TASK run on interfacial N dangling bond backed by three Ga, with F added, in SiO₂ on the polar faces of GaN, 1.1 Å from the SiO₂/N-face GaN(000-1) interface (interface 2), on the GaN side (remark: one site in one model; one charge is only metastable; a lower structure may be missing; the carrier is trapped on other atoms nearby; the same calculation in HSE06 missed its lab check) finished: Et − Ev (+2/+1), GaN = -1.16 eV